Task: estimate the PBEsol result for SiC [P6₃/mmc, hexagonal].
Answer: density of states within about 0.2 eV of the Fermi level 0.113 states/eV per atom and energy relative to the P3m1 structure 707.2 meV/atom